Calculated properties

* aqueous cleavage of the Si-O bond of Si(C2H5)(OH)2-OSiH3 (a cluster model of a low-k film or a silane's monolayer) by water (helped by H3PO4), 3 additional explicit water molecules, 1 M etchant, associative pathway, not the lowest path found: LC-ωPBE-D3(BJ)/SMD//B3LYP-D4 (remark: this method missed its lab check) Gibbs energy barrier at 25 °C (largest rise from the reactants or any minimum reached first) 99.3 kJ/mol
* H$_{3}$O⁺-assisted cleavage of the Si–N bond of Si(OH)$_{3}$-NHSiH$_{3}$ (a Si3N4 model cluster) by HF in water, 1 M pre-complexed etchant, +3 explicit H2O, associative route: LC-ωPBE-D3(BJ)/SMD//B3LYP-D4 (remark: this method missed its lab check; ωB97M-V's Si-N barriers are far below those from measured etch rates) Gibbs energy barrier at 25 °C (largest rise from the reactants or any minimum reached first) 32.5 kJ/mol, log10 of the Eyring rate per bond in s⁻¹ (25 °C, 1 mol/L of preassociated etchant) 7.1
* the aqueous oxidation of the Si-Si bond of Si(AsH2)(SiH3)(OH)-SiH3 (a cluster model of silicon with arsenic) by H2O2, 3 further explicit waters, etchant at 1 mol/L, multistep oxidation: ωB97M-V/SMD//B3LYP-D4 (remark: this method missed its lab check) Gibbs energy barrier at 25 °C (largest rise from the reactants or any minimum reached first) 108.9 kJ/mol, log10 of the Eyring rate per bond in s⁻¹ (25 °C, 1 mol/L of etchant) -6.3, log10 of the second-order Eyring rate constant per bond in L mol⁻¹ s⁻¹ (25 °C, dilute limit) -6.3
* aqueous cleavage of the Si-As bond of SiH2(OH)-AsH2 (a cluster model of arsenic-doped silicon) by HF2⁻, microsolvated by 3 extra waters, 1 mol/L etchant, associative route: LC-ωPBE-D3(BJ)/SMD//B3LYP-D4 (remark: this method missed its lab check) Gibbs energy barrier at 25 °C (largest rise from the reactants or any minimum reached first) 46.9 kJ/mol, log10 of the Eyring rate per bond in s⁻¹ (25 °C, 1 mol/L of etchant) 4.6